Simulation summary

Calculations on the gas-phase dissociative ionization e⁻ + GaCl2(hmds) → GaCl(hmds)⁺ + Cl + 2 e⁻ (hmds: bis(trimethylsilyl)amido) with B2GP-PLYP-D3(BJ)//ωB97X-D3(BJ) (remark: not checked against measurements) yield a thermodynamic threshold energy at 0 K of 10.76 eV.
With r2SCAN, we obtain for an O atom (bonded to 3 In and 1 Zn; 3.53 Å from the defect) at interstitial H (charge -1; as H on metal; nearest metals Zn at 1.6 Å, In at 1.9 Å, Ga at 2.8 Å, In at 2.9 Å and Ga at 3.0 Å) in amorphous phase of In-Ga-Zn-O with 4:1:1 cation stoichiometry (remark: not checked against measurements; a learned potential made the glass; usually not the lowest form at this charge; includes a lasting rearrangement of the glass; without the cell's charged background, about 0.2 eV higher per unit of positive charge; with the core hole its sign may differ) an initial-state O 1s core-level binding energy shift relative to the O average in the defect-free film of 0.31 eV and an initial-state contribution to the O 1s binding energy shift, referenced to the same atom with no defect present of 0.11 eV.
With HSE06-D3(BJ), we obtain for the band of the scissor of NH2 bonded to Si (2 modes per cell) at the reacting site after the step N-H* + RuCp2 → N-Ru(C5H5)* + CpH on β-Si3N4(0001) surface terminated with 6.0 NH2 and 6.0 NH per nm² (1.5 nm² per periodic cell) (remark: such values missed their lab check in r2SCAN+rVV10; the product may have lower forms) an intensity-weighted centroid of the harmonic frequencies of 1511 cm⁻¹.
With ωB97M-V//r2SCAN+rVV10, we obtain for the etch step (*O)2SiF2 + H2O(g) → (*O)SiF2(OH) + *OH (H2O breaking the Si-O back bond; once the site has reacted with 2 HF) on bare α-quartz SiO2(0001), closed by siloxane bridges (1.44 nm² slab cell) (remark: r2SCAN+rVV10 missed its lab check on barriers) an activation energy Ea, referenced to the adsorbed state of 1.09 eV, a transition-state energy relative to the separated reactants of 0.76 eV and a reverse reaction barrier of 0.97 eV.
Calculations on interstitial O near the interface of SiO2 on the polar faces of 4H-SiC (0.6 Å into the amorphous SiO2 from interface 2, the C face, (000-1), of 4H-SiC against SiO2, bonded to 1 C + 2 Si at charge +2, bonded to 2 Si at charge -2) with HISS (remark: one site in one model; a metastable level in HSE06; the same calculation in HSE06 missed its lab check) yield a thermodynamic transition level ε(0/-1) relative to the 4H-SiC valence band maximum of 3.45 eV and a thermodynamic transition level ε(-1/-2) relative to the 4H-SiC valence band maximum of 3.17 eV.
Calculations on Al in place of Si at the coincidence heterointerface of tetragonal MoSi2(110) and pure Ru(0001) (areal solute density 1/1.24 nm⁻², commensurate 7:19 surface cells, θ = 4.2°, ε(Ru) = 1.6%, 1.3%) with RPBE (remark: not checked against measurements; an idealized interface, with no sites tried inside the Ru) yield a ΔE_seg for the lowest-energy segregation site, bulk MoSi2 substitutional reference (negative = attractive) of -0.11 eV.
Calculations on a single In atom adsorbed on Rh(110) with PBEsol (remark: the same calculation in r2SCAN+rVV10 missed its lab check on metal adatoms) yield an adsorption energy relative to the free atom (negative = bound) of -4.391 eV.
Calculations on one impact of a neutral 25 eV H atom on initially clean Si(100)-p(2×2) buckled-dimer surface with F at a coverage of 13.5 × 10¹⁴ cm⁻² (impinging along the normal, aimed 0.1 Å from the highest Si, with the line 1.30 Å from an F atom 0.8 Å over the top and 1.50 Å from an F atom 0.6 Å over the top, surface at 0 K) with r2SCAN molecular dynamics (remark: not checked against measurements; the pseudopotentials make the closest collision's repulsion too low; one trajectory, not a mean) yield a reflected H kinetic energy of 21.88 eV, a retained energy fraction of reflected H of 87.5 %, an angle between the outgoing direction of the reflected H and the surface normal of 11 degrees and a H scattering angle on reflection (0 = undeflected) of 169 degrees.
Calculations on SiH3(NMe2) adsorbed on bare tetragonal SrTiO3(001), SrO-ended (coverage 0.83 per nm², intact) with HSE06-D3//r2SCAN+rVV10 (remark: not checked against measurements; the real surface's reconstruction is left out) yield an adsorption energy E_ads (negative = exothermic) of -2.42 eV.
Calculations on the reaction N2H4* + Cl* → NH2NH* + HCl* on Mo(110) precovered with 5.3 Cl per nm² (1.12 nm² cell) with harmonic transition-state theory on r2SCAN+rVV10//rev-vdW-DF2 (remark: the same calculation in rev-vdW-DF2 missed its lab check on clean surfaces' barriers; the layer rearranges into a higher form than its reference, and a lower one may exist) yield a lg(kf/s⁻¹) at 200 °C, site-normalised, unit coverages of -1.7, a lg(kf/s⁻¹) at 300 °C, site-normalised, unit coverages of 1.0 and a lg(kf/s⁻¹) at 400 °C, site-normalised, unit coverages of 3.0.
With HSE06 on r2SCAN geometries, we obtain for B-substituted InGaZnO4 (R3m, 11.1% of the Zn sublattice, 1.4×10²¹ cm⁻³) (periodically doped crystal, Ga and Zn segregated by layer, neutral dopants in a Cs configuration, cell held at the pristine r2SCAN size and shape, no spin-orbit interaction) (remark: not checked against measurements; another form is close in energy, and other methods may prefer it) a dopant-induced VB edge shift (host-core reference) of -0.063 eV, a VBM spectral weight of 65 %, a percentage contribution of boron to the valence band maximum (VBM) of 0.0 %, a doping-induced conduction band edge shift (aligned at the host cores) of -0.224 eV, a spectral weight PKm(k) of the conduction band edge state of 97 % and a B contribution to the conduction band minimum of 0.7 %.
Calculations on the reaction N-GaMe2* + NH3 + NH3 → N-GaMe(NH2)* + CH4 + NH3 (co-reactant's ligand exchange; following N-H* + GaMe3 → N-GaMe2* + CH4; the grafted Ga is bonded to one N and one NH2 of the surface) on NH2/H-terminated GaN(10-10) (one NH2 per surface Ga, one H per surface N) (A_cell = 0.99 nm²) with r2SCAN+rVV10 (remark: charges from the smooth valence density) yield a Bader charge on the reacting Ga atom in the transition state of 1.51 e and a Bader charge on the reacting C atom in the transition state of -0.45 e.
Calculations on V_O + H near the HfO2/Si(001) interface (interface 1 (upper Si(001) against HfO2) + 6.5 Å into a-HfO2) with HSE06 (remark: one site in one model; a lower structure may be missing; not checked against measurements) yield a binding energy relative to an isolated H atom with the Fermi level at the Si valence band maximum (positive = bound) of 2.81 eV and a BE relative to gas-phase atomic H (EF = (EC + EV)/2 of Si, positive = favorable binding) of 3.37 eV.
Calculations on a Zn atom (bonded to 4 O at 1.92 to 1.99 Å) in amorphous In-Ga-Zn oxide (In:Ga:Zn = 1:2:1) (defect-free, quenched sample 5) with LAK on r2SCAN geometries (remark: such values missed their lab check; a learned potential made the glass) yield a nuclear quadrupole coupling constant C_Q of ⁶⁷Zn of 17.6 MHz.
Calculations on the gas-phase dissociation SeMePh⁺ → SePh + CH3⁺ with ωB97M-V//ωB97X-D3(BJ) (remark: not checked against measurements) yield a D(0 K) of 4.52 eV.
With RPBE//rev-vdW-DF2, we obtain for the reaction Si3H8* → SiH3SiH2* + SiH3* on Ru/Si-terminated CsCl-type RuSi(110) precovered with 6.2 CO per nm² (slab cell with a surface area of 0.97 nm²) (remark: it may split as it lands; the barrier may be too high, as the path starts above the reactants' lowest state; the saddle has no imaginary mode on a rigid slab; the surface itself rearranges; the reactant is unbound in this method, so this means little) an activation energy from the adsorbed reactant of 1.38 eV.